Simulation summary

We ran r2SCAN meta-GGA on boron interstitial migration in molybdenum nitride MoN [Pnma, orthorhombic] (at the energy minimum B displaces one N atom and sits on its lattice site) (remark: not checked against measurements) and found that its diffusion barrier in the (100) plane without zero-point correction is 1.23 eV and its zero-point-corrected activation energy for migration in the (100) plane is 1.20 eV.